With r2SCAN-D4//ωB97X-D3(BJ), we obtain for the gas-phase dissociative electron attachment e⁻ + Mo(NtBu) → Mo + NtBu⁻ (remark: not checked against measurements; a ground state's spin is unsure) a thermochemical onset at 0 K of 2.58 eV.

With r2SCAN+rVV10, we obtain for Ca-doped monoclinic HfO2 (P21/c) with Ca on 3.12% of cation sites and charge-compensating vacancies on 1.56% of O sites (clamped to the polar phase's (111) plane at +2% biaxial strain, in its own lowest orientation, one quasi-random Hf31CaO63 cell) an effective coordination number around Ca of 5.9, a mean interatomic distance from Ca to its bonded neighbors of 2.273 Å, an effective coordination number around Hf of 6.6, a mean interatomic distance from Hf to its bonded neighbors of 2.121 Å, an effective coordination number around O of 3.4 and a mean interatomic distance from O to its bonded neighbors of 2.121 Å.

With PBEsol on rescaled r2SCAN geometries, we obtain for a freestanding (110) thin film (t = 0.99 nm) of CuAl2 (space group No. 140) (9 atomic layers, both faces Al-terminated and cut 1.35 Å above the next Al layer, 300 K, current along [001]) (remark: not checked against measurements) a ballistic conductance per width G/W at -0.2 eV relative to the Fermi level of 13.0 G₀/nm, a ballistic conductance per width G/W at -0.1 eV relative to the Fermi level of 11.9 G₀/nm, a ballistic conductance per width G/W at +0.1 eV relative to the Fermi level of 11.7 G₀/nm and a ballistic conductance per width G/W at +0.2 eV relative to the Fermi level of 10.5 G₀/nm.

Calculations on the isolated neutral K–Tc diatomic system (lowest electronic state found) with scalar-relativistic r2SCAN yield a HOMO energy at 0.25 Å of -5.52 eV, a HOMO energy at 0.3 Å of -4.44 eV, a HOMO energy at 0.35 Å of -4.41 eV, a HOMO energy at 0.4 Å of -5.19 eV, a HOMO energy at 0.45 Å of -5.36 eV and a HOMO energy at 0.5 Å of -6.18 eV.